Computed values

Q: What does PBEsol+SOC give for InMnNO in Pmc21 (remark: not the ground state)?
A: The net magnetization is 1.21 μ_B/atom.

Q: What does DFT (PBEsol) give for NiNb3 in Pm-3n (same cell size and shape as Nb3Pt)?
A: The net magnetization is 0.00 μ_B/atom.

Q: What does DFT-LDA give for hexagonal perovskite cesium vanadium trichloride (remark: not the ground state)?
A: The net magnetization is 0.48 μ_B/atom.

Q: What does HISS give for Mn2GeSe4 in Cmmm (same cell size and shape as Mn2SnSe4)?
A: The net magnetization is 0.00 μ_B/atom.

Q: What does DFT-LDA give for Al2PdIr2FeTi2 in P-4m2?
A: The net magnetization is 0.07 μ_B/atom.

Task: estimate the HSE06 hybrid DFT result for Ga3Rh3WV2Ti3 in Imm2.
Answer: net magnetization 0.66 μ_B/atom

Q: What does HSE06 hybrid DFT give for CuSrLiF6 in P312 (+2.25% uniaxial deformation along [1-100], cell otherwise fixed)?
A: The net magnetization is 0.22 μ_B/atom.

Q: What does DFT (PBEsol) give for Ni2RhMgC in P4/mmm (same cell size and shape as MgCoNi2C)?
A: The net magnetization is 0.00 μ_B/atom.